Calculated properties

* uncovered (0001) face of ruthenium, surface Ru atom (bonded to 9 Ru, and to N and Si of the adsorbate; level with the adsorbate-free surface's top heavy atom) beside reacted SiH3(NEt2) (split into C4H10NSi (on Ru) and 3 × H (on Ru)), 0.99 nm⁻² coverage: RPBE ΔSCF on r2SCAN+rVV10 geometries (remark: its lab check passed, but had no case like this; other products may be lower) core-level Ru 3d5/2 binding energy (from the Fermi level, calibrated to one measured line) 279.86 eV, core-level Ru 3d5/2 binding-energy shift (relative to the substrate's own line) -0.14 eV
* beta-Si$_3$N$_4$, O$_{N}$, N site type: 3 × Si at mean 1.73 Å, spin polarization 0 μB at q = +1 and 1 μB at q = 0: DD-r2SCAN (remark: one charge is never the lowest (negative U); one vibration describes it poorly; such values missed their lab check) Huang Rhys factor (charge +1, from the geometry of charge 0) 45, effective phonon energy (charge +1, along the +1/0 configuration coordinate) 60 meV, effective phonon energy (charge 0, along the +1/0 configuration coordinate) 40 meV, emission width at 0 K (hole capture at charge 0) 0.57 eV
* Al(CH$_3$)$_3$* → Al(CH$_3$)$_2$* + CH$_3$* on Mo(111): harmonic transition-state theory on r2SCAN+rVV10//rev-vdW-DF2 (remark: the same calculation in rev-vdW-DF2 missed its lab check on barriers) log10 of the forward rate constant in s⁻¹ (200 °C) 8.2, log10 of the forward rate constant in s⁻¹ (300 °C) 9.0, log10 of the forward rate constant in s⁻¹ (400 °C) 9.6, log10 of the backward rate constant in s⁻¹ (300 °C, per site at unit coverages) 8.6, log10 of the reaction probability per collision from the gas (300 °C) 0.0
* the reaction Ti(N(CH3)2)Cl2* → TiCl2* + N(CH3)2* on N/Ti-terminated TiN(100): r2SCAN+rVV10//rev-vdW-DF2 (remark: the same calculation in rev-vdW-DF2 missed its lab check) activation barrier from the adsorbed reactant 1.63 eV
* LuNi$_4$P$_2$ (#136), relaxed using the r2SCAN functional: hybrid DFT (HSE06) mean Fermi velocity 3.75 ×10⁵ m/s
* wurtzite ZnO with Ca on 25% of the cation sites, (0001) film at +1% biaxial strain, one quasi-random Zn36Ca12O48 cell, single domain: DFT (r2SCAN) (remark: not checked against measurements) elastic constant C11 171 GPa, elastic constant C12 110 GPa, elastic constant C13 96 GPa, elastic constant C33 131 GPa, elastic constant C44 39 GPa
* aluminum vacancy on the Al/Sc-terminated (211) surface of Cu3Au-type Al$_3$Sc, ideal bulk truncation, energetically most favorable termination: DFT (PBEsol) (remark: not checked against measurements) effective formation energy (against the bulk, stoichiometric crystal at 300 °C) 0.68 eV
* bare Cu(111), (dimethylamino)dimethyl(octyl)silane adsorbed, 1.48 nm² cell: rev-vdW-DF2//r2SCAN+rVV10 (remark: this method missed its lab check on desorption; crowded by its periodic images) molecular adsorption energy (negative if bound) -1.36 eV
* amorphous InGaZnO$_4$, O atom (neighbours Ga at 1.79 Å (which has 4 O), Ga at 1.79 Å (4 O); 2.96 Å from the defect) at an O vacancy holding one H (charge +1; as H on metal; the missing O was bonded to 1 Ga and 2 Zn; nearest metals Zn at 1.9 Å, Zn at 2.1 Å, Ga at 2.1 Å, Zn at 2.8 Å and In at 3.3 Å): LAK ΔSCF on r2SCAN geometries (remark: not checked against measurements; a learned potential made the glass; includes a lasting rearrangement of the glass; without the cell's charged background, about 0.2 eV higher per unit of positive charge) core-level O 1s binding-energy shift (relative to its element's mean in the defect-free film) -0.29 eV
* clean Si-Co-Si trilayer-terminated CoSi$_2$(111), O atom (bonded to H and C, and to Si of the surface) of intact adsorbed iPrOH, 0.91 nm⁻² coverage: r2SCAN ΔSCF on r2SCAN+rVV10 geometries (remark: its lab check passed, but had no case like this) core-level O 1s binding energy (from the Fermi level, calibrated to one measured line) 534.02 eV
* C40 TaSi2 (P6222): RPBE (remark: not checked against measurements) product ρλ of resistivity and mean free path (constant mean free path, along a) 19.5 ×10⁻¹⁶ Ω m², product ρλ of resistivity and mean free path (constant mean free path, along c) 20.5 ×10⁻¹⁶ Ω m², product ρλ of resistivity and mean free path (constant mean free path, averaged over directions) 19.8 ×10⁻¹⁶ Ω m²
* InMe3 adsorbed on hydroxylated monoclinic HfO2(001), with 7.6 bridging OH per nm², coverage 0.95 per nm², intact: r2SCAN+rVV10 (remark: not checked against measurements) adsorption energy (negative if bound) -1.22 eV
* cadmoselite (CdSe), P$_{Cd}$: G0W0@r2SCAN + r2SCAN+rVV10 relaxation energies (remark: spin-orbit coupling matters here, and is left out; a charge may not be stable; an unsure finite-size correction; not converged with the cell's size; not checked against measurements) transition level above valence band (+3/+2) 0.49 eV
* (2×1) Si(001) with H termination everywhere else, band of the Si-H stretch of SiH bonded to Ge and two Si (one mode per cell) at the reacting site after the step Si2H6(g) → Si2H5* + H* (at the two atoms of one dimer (bare Si and bare Ge)), slab model with a cell area of 2.4 nm²: DFT (PBEsol) (remark: the product may have lower forms) mean length of the stretching bonds 1.506 Å
* second transition state in the aqueous cleavage of the Si-H bond of Si(SiH3)(CH3)(OH)-H (a cluster model of silicon with carbon) by OH⁻, 3 further explicit waters, etchant at 1 mol/L, associative path; at this point: Si-H breaks and 2 H transfers: ωB97M-V/SMD//B3LYP-D4 Si-H Wiberg bond order (bond to the leaving group) 0.18, intrinsic atomic orbital charge on the central Si 1.34 e, intrinsic atomic orbital charge on the leaving H -0.48 e
* a free-standing (100) film of 8 cation layers cut from tetragonal (P42/nmc) Hf0.5Zr0.5O2, indexed on a 3.6 × 3.6 × 5.2 Å cell, Hf and Zr in alternate planes, with 4 H2O taken up on each face per 37 Å² cell: one-shot HSE06 on r2SCAN+rVV10 orbitals and geometries (remark: not checked against measurements) energy relative to the bulk monoclinic (P21/c) phase and free H2O at 0 K 14.4 meV per cation, energy of the crystal that it was cut from relative to the bulk monoclinic (P21/c) phase 125.5 meV per cation
* TaAs (#109), freestanding (112) thin film (t = 1.8 nm), [1$\bar{1}$0] transport at 300 K, 16 atomic planes, top and bottom surfaces differ, upper one terminated by Ta: PBEsol + non-self-consistent spin-orbit coupling on rescaled r2SCAN geometries (remark: not checked against measurements; functionals differ widely on its moments; run without spin, though it may be magnetic) ballistic conductance per width (Fermi level shifted by -0.2 eV) 2.77 G₀/nm, ballistic conductance per width (Fermi level shifted by -0.1 eV) 3.90 G₀/nm, ballistic conductance per width (Fermi level shifted by +0.1 eV) 2.82 G₀/nm, ballistic conductance per width (Fermi level shifted by +0.2 eV) 2.81 G₀/nm
* carbon-depositing step CCHC* → CHC* + C* on the (111) face of iridium: harmonic transition-state theory on rev-vdW-DF2 (remark: this method missed its lab check on barriers) log10 of the forward rate constant in s⁻¹ (200 °C) 1.4, log10 of the forward rate constant in s⁻¹ (300 °C) 3.6, log10 of the forward rate constant in s⁻¹ (400 °C) 5.1, log10 of the backward rate constant in s⁻¹ (300 °C, per site at unit coverages) 3.5
* breakup of surface-bound SiH$_3$OC(CH$_3$)(CHC(CH$_3$)(O)) into surface-bound acac and SiH$_3$ fragments on the PtSi(011) slab terminated by silicon (bulk cell edges b < a < c), acac: acetylacetonate: optB88-vdW//rev-vdW-DF2 (remark: not checked against measurements; a lower, chelated state may have been missed) reaction energy (each species adsorbed separately) -0.10 eV
* hydroxylated α-Al2O3(1-102), with 4.1 terminal OH and 4.1 bridging OH per nm², Cl atom (in Cl3Hf; bonded to Hf, and to Al of the surface; accepting an H bond from O; one of 2 alike) of the adsorbed product of the step O-H* + HfCl4 → O-HfCl3* + HCl, coverage 0.82 per nm²: PBEsol ΔSCF on r2SCAN+rVV10 geometries (remark: its lab check passed, but had no case like this; the product may have lower forms) core-level Cl 2p3/2 binding energy (from the vacuum level of the adsorbate-free surface, calibrated to one measured line) 204.13 eV
* a-InZnO (In:Zn = 1:3), Zn atom (bonded to 4 O; 3.93 Å from the defect) at an O vacancy (charge 0; the missing O was bonded to 1 In and 3 Zn; nearest metals Zn at 1.8 Å, Zn at 1.8 Å, Zn at 1.8 Å, In at 2.2 Å and Zn at 3.1 Å): DFT (r2SCAN) (remark: such values missed their lab check; a learned potential made the glass; includes a lasting rearrangement of the glass) quadrupole coupling C_Q of ⁶⁷Zn 19.9 MHz, field-gradient asymmetry η 0.83
* InP (#216), Si_In at the P core of the 30° Shockley partial dislocation, Burgers vector 1/6⟨112⟩, line along ⟨110⟩, glide plane (111), core structure: glide set, with its core atoms paired along the line, one defect per 16.7 Å of line: HSE06 on r2SCAN geometries (remark: the same calculation in r2SCAN missed its lab check in Si; includes the potential of a charged line, which depends on the cell) binding energy to the dislocation (positive if they attract, Fermi level 0.55 eV above the valence band) 0.24 eV, binding energy to the dislocation (positive if they attract, Fermi level 1.29 eV above the valence band) 0.77 eV
* dissociative electron capture by gaseous GaOF to give GaO⁻ and atomic fluorine: r2SCAN-D4//ωB97X-D3(BJ) (remark: not checked against measurements) thermochemical threshold energy at 0 K 2.19 eV
* splitting of Ge(OH)$_3$-OSi(OH)$_3$ (model cluster for the oxide of SiGe) at its Ge–O bond by HF together with H$_3$O⁺ in aqueous medium, microsolvated by 3 additional H2O, c(preassociated etchant) = 1 mol/L, associative path: PBE0-D3(BJ)/SMD//B3LYP-D4 (remark: this method missed its lab check) Gibbs energy of the product complex relative to the separated reactants (25 °C) 15.2 kJ/mol